## CsMgBr₃ (cesium magnesium bromide) (P6₃/mmc)
DFT-PBEsol results
atomic volume: 32.0 Å3/atom

## MgZnSnSiO₆ (R3), superlattice with a 1 + 1 repeat
MACE-MPA-0 (machine-learned potential) results
heat of formation: -2.18 eV per atom

## La₄BiSbO₄ (P4/nmm), superlattice with a 2 + 2 repeat
DFT-r2SCAN results
remark: doubtful
D(E) averaged from about 0.4 eV below to about 0.4 eV above E_F: 0.169 states/eV per atom

## KLiNb₂O₆ (potassium lithium niobium oxide) (R3)
r2SCAN+D3(BJ)-ATM results
electron effective mass: 1.16 m_0

## InGaTe₂ (indium gallium telluride), two-dimensional crystal
HSE06@PBE results
theoretical band gap E_g: 2.00 eV

## HfSe₂ (hafnium selenide), two-dimensional crystal, bilayer, one layer rotated by 180°, Se directly above Se
PBE+D3(BJ) results
conduction band minimum below the vacuum level: 5.51 eV

## CsAgO (cesium silver oxide) (Cmcm)
DFT-r2SCAN results
remark: doubtful
electron effective mass: 0.98 m_0

## intermetallic TiCoPtAl (Pmmm)
SCAN results
remark: doubtful: it includes the strain energy of another functional's geometry
heat of formation: -0.84 eV per atom